First-principles data

| compound | space group | functional | formation energy [eV per atom] |
|---|---|---|---|
| SnSi3C2Ge2 | Pmm2 | DFT (PBEsol) | 0.36 |